Within DFT-HSE06, monoclinic ordered Sn$_{0.5}$Ge$_{0.5}$O$_{2}$ [P2/c, No. 13] is found to have a calculated E$_{gap}$ of 3.53 eV.
monoclinic CdPb$_{3}$S$_{4}$ [C2/m, No. 12] was studied in r2SCAN+rVV10, where its calculated E$_{gap}$ equals 1.08 eV.
monoclinic Sc$_{6}$BaTe$_{8}$ [P2/m, No. 10] was studied in DFT-PBEsol, where its calculated E$_{gap}$ equals 0.00 eV.
Within DFT-r2SCAN, Li2ZnGeO4 [Pc] is found to have a calculated E$_{gap}$ of 3.85 eV.